Calculated properties

| formula | case | theory | result |
|---|---|---|---|
| gaseous Cu(NEtMe) | name: (ethylmethylamido)copper | ωB97M-V//ωB97X-D3(BJ) | Cu 4s character of the excess-electron orbital in the relaxed anion 66 %; N 2p character of the excess-electron orbital in the relaxed anion 8 %; Cu 3d character of the excess-electron orbital in the relaxed anion 5 %; contribution from outside the free atoms' occupied shells to the extra electron's orbital in the optimised anion 16 %; r_rms of the extra electron's orbital in the relaxed anion 2.4 Å |
| gaseous Cu(N2) | name: (dinitrogen)copper | ωB97M-V//ωB97X-D3(BJ) | Cu 4s character of the excess-electron orbital in the relaxed anion 100 %; r_rms of the extra electron's orbital in the relaxed anion 2.2 Å |